DFT results

At the PBEsol on r2SCAN geometries level, Ga substituting for Pd in amorphous Pd80Si20 (averaged over sites) (remark: the same calculation in r2SCAN missed its lab check; a learned potential made the glass; some hops end in hardly any well; only 1 site gave a value; sites were chosen for an easy hop of the host's atom) shows an activation energy of the vacancy hop relative to Pd's own (barrier difference less binding) of 0.15 eV.